crystal, symmetry, case, theory, remark, result
TaNbAsP, Imm2, "(010) surface, 3.4 Å film", rev-vdW-DF2, -, ionisation energy 5.05 eV
ScInN2, C2, -, PBE, -, atomic volume 12.3 Å3/atom
MnMoN2, P63/mmc, "(11-20) surface, 4.2 Å film", LDA, -, surface energy 2.86 J m⁻²
Te₅Se(100) surface, "P2, monoclinic", 17.4 Å slab, rSCAN, -, E_vac − E_CBM 4.75 eV
Mg₆SeS₂Te₃, "P6̄2m, hexagonal", -, r2SCAN+D3(BJ), -, theoretical band gap 1.67 eV
MnBi₂Te₄, -, "Al substitutional on Mn (Al_Mn) in a sheet, site fraction 1/4", MACE-MPA-0+D3(BJ) (machine-learned potential), -, substitution energy -0.37 eV
TiWAl₆(010) surface, "C2/m, monoclinic", 9.5 Å slab, PBE, -, nearest-neighbor distance averaged over all atoms 2.667 Å; slab thickness between the outermost nuclei 7.753 Å; closest atom–atom distance 2.561 Å
MgCd₂SeTe₂(112̄0) surface, "P3m1, trigonal", 6.7 Å slab, LDA, doubtful: it includes the strain energy of another functional's geometry, surface energy 0.41 J m⁻²